* CaIn5O8 (F-43m): N12 average DOS within approximately ±0.4 eV of the Fermi level 0.091 states/eV per atom
* Co2Pb3 (P-3m1): r2SCAN volume per atom 21.6 Å3/atom
* MgCd3Te4 (P2_1/m): r2SCAN density 6.436 g/cm^3, mean nearest-neighbour (NN) spacing 2.915 Å, a-axis length 7.437 Å, lattice parameter b 4.283 Å, c-axis lattice parameter 14.33 Å, lattice parameter β (conventional cell) 99.69 degrees
* TiPt2S2Se4 (P-3m1), -1% biaxial strain in the (0001) plane: GFN1-xTB (tight binding) (remark: doubtful: it relaxed to a cell whose proportions differ from the given one's by over 8%) average DOS within approximately ±0.2 eV of the Fermi level 1.205 states/eV per atom, E_strain 1.217 meV per atom, average in-plane stress (tensile positive) -0.900 GPa
* BaSrBi4O12 (C2/m), -1.6% biaxial strain in the (001) plane: optPBE-vdW (remark: doubtful) hole effective mass mh* harmonically averaged over directions 4.141 m₀
* VW3O8 (Imm2): HSE06 calculated electronic band gap 0.00 eV
* GaAl5P5As (P3m1): PBEsol hole effective mass mh* harmonically averaged over directions 0.364 m₀
* HfIr (P4/mmm), on the lattice of NbIr: PBEsol incompressibility 312 GPa